Calculated properties

According to r²SCAN+rVV10, Ti₃IrSe₈ (space group No. 166) has an average interband contribution to Im(ε) in the 800–2500 nm range of 9.8.
According to r2SCAN meta-GGA, VMn2Al3 (space group P4mm) has an average interband contribution to Im(ε) in the 800–2500 nm range of 33.
According to r2SCAN meta-GGA, Zr6C4P (space group Cmcm) has an average interband contribution to Im(ε) in the 800–2500 nm range of 29.
According to r2SCAN meta-GGA, Y4GaTeS2 (space group P2/m) has an average interband contribution to Im(ε) in the 800–2500 nm range of 18.
At the r2SCAN meta-GGA level, NdIr₂Ge₂ (space group No. 129) shows an average interband contribution to Im(ε) in the 800–2500 nm range of 32.
At the r2SCAN meta-GGA level, HfVRh₄Zn₂ (space group No. 123) shows an average interband contribution to Im(ε) in the 800–2500 nm range of 36.
According to r2SCAN meta-GGA, SrAgGe₂ (space group No. 11) has an average interband contribution to Im(ε) in the 800–2500 nm range of 15.
At the r2SCAN meta-GGA level, SrAu₂ (space group No. 141) shows an average interband contribution to Im(ε) in the 800–2500 nm range of 20.
At the r2SCAN meta-GGA level, BaNi₈As₄ (space group No. 87) shows an average interband contribution to Im(ε) in the 800–2500 nm range of 40.
At the r2SCAN meta-GGA level, CaIrGa₅ (space group No. 123) shows an average interband contribution to Im(ε) in the 800–2500 nm range of 33.
According to r²SCAN+rVV10, antifluorite K₂IrBr₆ has an average interband contribution to Im(ε) in the 800–2500 nm range of 0.17.
According to r2SCAN meta-GGA, Au₄ZnIn (space group No. 74) has an average interband contribution to Im(ε) in the 800–2500 nm range of 35.
According to r2SCAN meta-GGA, TiCoAl₂ (space group No. 63) has an average interband contribution to Im(ε) in the 800–2500 nm range of 31.
According to r2SCAN meta-GGA, HfIr₂Au (space group No. 123) has an average interband contribution to Im(ε) in the 800–2500 nm range of 26.
At the r2SCAN meta-GGA level, Ti3Si2 (space group P4/mbm) shows an average interband contribution to Im(ε) in the 800–2500 nm range of 29.
According to r2SCAN meta-GGA, Rh₂TaSi (space group No. 63) has an average interband contribution to Im(ε) in the 800–2500 nm range of 25.
At the r2SCAN meta-GGA level, Co₂MoGa (space group No. 123) shows an average interband contribution to Im(ε) in the 800–2500 nm range of 39.
At the r2SCAN meta-GGA level, La₂Ni₄AlP₃ (space group No. 115) shows an average interband contribution to Im(ε) in the 800–2500 nm range of 23.
According to r2SCAN meta-GGA, Dy₂OsB₆ (space group No. 55) has an average interband contribution to Im(ε) in the 800–2500 nm range of 12.
At the r²SCAN+rVV10 level, La₅Ge₂P₂ (space group No. 64) shows an average interband contribution to Im(ε) in the 800–2500 nm range of 20.
According to r2SCAN meta-GGA, TiRhGe (space group No. 62) has an average interband contribution to Im(ε) in the 800–2500 nm range of 30.
At the r2SCAN meta-GGA level, ScGe (space group No. 141) shows an average interband contribution to Im(ε) in the 800–2500 nm range of 22.
At the r2SCAN meta-GGA level, Ni₂FeGa (space group No. 123) shows an average interband contribution to Im(ε) in the 800–2500 nm range of 36.
According to r²SCAN+rVV10, CeScSb (space group No. 139) has an average interband contribution to Im(ε) in the 800–2500 nm range of 17.
According to r2SCAN meta-GGA, Zr₃AuAl₃ (space group No. 63) has an average interband contribution to Im(ε) in the 800–2500 nm range of 33.
According to r2SCAN meta-GGA, FePd₃ (space group No. 139) has an average interband contribution to Im(ε) in the 800–2500 nm range of 45.
According to r2SCAN meta-GGA, Sc₅Pb₃ (space group No. 193) has an average interband contribution to Im(ε) in the 800–2500 nm range of 21.
At the r2SCAN meta-GGA level, Sc₃Ru₄Ga (space group No. 123) shows an average interband contribution to Im(ε) in the 800–2500 nm range of 20.
At the r2SCAN meta-GGA level, Au₂Zn (space group No. 71) shows an average interband contribution to Im(ε) in the 800–2500 nm range of 21.
At the r2SCAN meta-GGA level, ScHfCu₄ (space group No. 123) shows an average interband contribution to Im(ε) in the 800–2500 nm range of 20.
According to r2SCAN meta-GGA, Sc2AgSn (space group P4/mmm) has an average interband contribution to Im(ε) in the 800–2500 nm range of 23.
According to r²SCAN+rVV10, Ta₂CTe₂ (space group No. 164) has an average interband contribution to Im(ε) in the 800–2500 nm range of 24.